First-principles data

- rhombohedral magnesium orthotellurate (Mg3TeO6) [R3]: PBE density 4.48 g/cm³, energy above competing phases 17 meV/atom, cohesive energy 4.65 eV/atom [measured: Mg3TeO6 (rhombohedral Mg3TeO6 type, R-3): density 4.47 g/cm³ (X-ray density)]
- MnPt3O6 [Cmmm]: r2SCAN+U net magnetic moment 0.00 μB per atom